First-principles data

1. diamond-cubic germanium in #227, Os<sub>Ge</sub> center, in its lowest form at each charge: HSE06 (0/-1) transition level above the valence band maximum under -2% biaxial (001) in-plane strain, for the lowest-energy orientation 0.641 eV